Computed values

According to DFT-PBE, Ti2AlSe4 (space group #227) (P = 9 GPa) (remark: doubtful) has a magnetic moment per atom of 0.1 μ_B/atom.

At the AM05 level, BiRuO3 (space group #160) shows a magnetic moment per atom of 0.0 μ_B/atom.